Calculated properties

Task: estimate the r2SCAN result for La$_2$MnIr$_4$P$_3$ [P$\bar{4}$m2].
Answer: mean Bader basin volume (La) 19.0 Å³, mean Bader basin volume (Mn) 10.9 Å³, mean Bader basin volume (Ir) 19.6 Å³ and mean Bader basin volume (P) 14.8 Å³

Task: estimate the r2SCAN result for La$_2$IrGa$_8$ [P4/mmm].
Answer: resistivity times mean free path along worst axis 38.7 ×10⁻¹⁶ Ω m²

Q: What does r2SCAN give for Ca$_3$NiPd$_2$Pt$_6$ [R$\bar{3}$m]?
A: The shear modulus is 63.7 GPa, the Young's modulus is 166 GPa, the Poisson ratio is 0.31, the density is 12.1 g/cm³, the hydrostatic bulk modulus is 144 GPa and the universal anisotropy index is 0.35.

Task: estimate the r2SCAN result for Mg$_2$Rh$_5$GaP$_2$ [P4/mbm].
Answer: mean Bader charge (Mg) 1.66 e, mean Bader charge (Rh) -0.63 e, mean Bader charge (Ga) 0.37 e and mean Bader charge (P) -0.28 e

Q: What does r2SCAN + spin-orbit coupling give for Cs$_2$ZrIBr$_5$ [I4mm]?
A: The r2SCAN gap with the coupling is 2.32 eV.

Q: What does r2SCAN give for Ce$_2$Ir$_5$B$_4$ [Fmmm]?
A: The formation energy is -0.8 eV per atom.

Task: estimate the HSE06 result for NaBaYBr6 [P-31c].
Answer: calculated band gap 5.6 eV

Task: estimate the r2SCAN result for Ba$_2$RhCu$_3$Sb$_4$ [P$\bar{4}$m2].
Answer: nearest neighbours (Cu–Sb) 2.68 Å, nearest neighbours (Rh–Sb) 2.68 Å and nearest neighbours (Ba–Rh) 3.49 Å

Q: What does r2SCAN give for FeCo$_2$Pt$_6$ [Fmmm]?
A: The site moments (Fe) is 3.42 μB and the site moments (Co) is 2.19 μB.

Q: What does r2SCAN+rVV10 give for KGaGeTe3 [Cmcm]?
A: The permittivity at 633 nm (ε1) is 14 and the permittivity at 633 nm (ε2) is 6.0.

Q: What does r2SCAN+rVV10 give for Ag4ZrSe4 [I-42m]?
A: The bulk over shear modulus is 4.40, the longitudinal sound speed is 3.25 km/s, the transverse sound speed is 1.36 km/s, the mean sound speed is 1.54 km/s, the Debye temperature is 155 K and the minimum lattice thermal conductivity is 0.38 W/(m K).

Q: What does r2SCAN give for Sc$_5$Co$_2$Ag [I4/mcm]?
A: The resistivity times mean free path along worst axis is 28.1 ×10⁻¹⁶ Ω m² and the spin polarisation of current is 26 %.

Task: estimate the r2SCAN result for Y$_2$HfIr$_2$In$_3$ [Amm2].
Answer: states at the Fermi level per eV per atom of its element (Y 4d) 0.43, states at the Fermi level per eV per atom of its element (Hf 5d) 0.47, states at the Fermi level per eV per atom of its element (Ir 5d) 0.37, states at the Fermi level per eV per atom of its element (In 5s) 0.039 and states at the Fermi level per eV per atom of its element (In 5p) 0.41

Task: estimate the r2SCAN result for HfCr$_2$ [P6$_3$/mmc].
Answer: field gradient Vzz (Hf) 3.19 ×10²¹ V/m², field gradient's asymmetry (Hf) 0.01, quadrupole coupling size (Hf) 260 MHz and highest NQR line (Hf) 55.6 MHz

Task: estimate the r2SCAN result for Y$_2$Ir$_3$Si$_5$ [Ibam].
Answer: calculated band gap 0.0 eV
Measurements on it find a band gap of 0 eV (a metal, no gap).

Task: estimate the r2SCAN result for SmAgSi [P$\bar{6}$2m].
Answer: reflectance (450 nm) 51 %, reflectance (550 nm) 48 %, reflectance (633 nm) 47 % and reflectance (650 nm) 47 %